crystal; space group; system; functional; Mn–N interatomic distance (most energetically favourable geometry identified) [Å]
Cu; Fm-3m; Mn-N pair (Mn on Cu's site and interstitial N), 108-site supercell; r2SCAN; 1.85